Computed values

Q: What does revPBE give for LaYSc2O6 in P-3m1?
A: The calculated energy band gap is 3.37 eV.